DFT results

- HfZrTiTe6 (P3m1), neutral Zr interstitial, 36-atom cell: HSE06+D3(BJ) density of states within about 0.4 eV of the Fermi level 0.324 states/eV per atom
- MnIr3Al2 (P-3m1), mercury substitutional on aluminum (HgAl), 1/12 substitution: PBEsol substitution energy 3.58 eV
- Ag3Cu7 (R-3m): GAM (remark: doubtful: it includes the strain energy of another functional's geometry) energy of formation 0.15 eV/atom
- SrMg2Ag9 (C2/m), Zn substituting for Ag (site 1 of 3), 1 in 27: r²SCAN density of states within about 0.4 eV of the Fermi level 0.325 states/eV per atom